[HISS] an As dangling bond (backed by two Ga and one As) near the interface of Al2O3 on As-terminated GaAs(001), 1.2 Å into the GaAs from interface 1, the upper As-terminated (001) face of GaAs against Al2O3, total charge 0, reaction: As• + HF → As-F + H (remark: one path at one site in one model; the dangling bond's spin starts on another atom; the released atom ends up bonded, not free; an end point may not be fully relaxed; more than one step, with one saddle converged; not checked against measurements): energy of the transition state relative to the neutral dangling bond alone and HF in the gas = 1.91 eV
[HISS] Si dangling bond backed by three O close to the nitrided-SiO2/Si0.75Ge0.25(110) interface, with Si0.75Ge0.25(110) strained to match Si, 6.1 Å into the amorphous SiO2 from interface 1, total charge 0, reaction: Si• + HF → Si-F + H (remark: one path at one site in one model; the released atom ends up bonded, not free; not checked against measurements): energy of the transition state relative to the neutral dangling bond alone and HF in the gas = 0.84 eV, energy of the final state relative to the neutral dangling bond alone and HF in the gas = -1.96 eV